Computed values

## Ni₅Nb [F4̄3m, #216]
DFT-LDA results
DOS within ~0.2 eV of E_F: 0.744 states/eV per atom

## Hg4MgS5 [R-3m]
HISS results
remark: doubtful
DOS within ~0.2 eV of E_F: 0.152 states/eV per atom

## AlCo₃W₂ [Cmmm, #65], -1.2% (001) biaxial strain
r²SCAN+SOC results
DOS within ~0.2 eV of E_F: 0.679 states/eV per atom
strain energy: 5.379 meV atom⁻¹
half-trace of the in-plane stress tensor (compression negative): -5.967 GPa

## AuPrGe [P6₃mc, #186]
LDA (VWN) results
DOS within ~0.2 eV of E_F: 4.201 states/eV per atom
spin polarization near the Fermi level: 97.88 %
maximum site-projected spin moment: 2.034 μB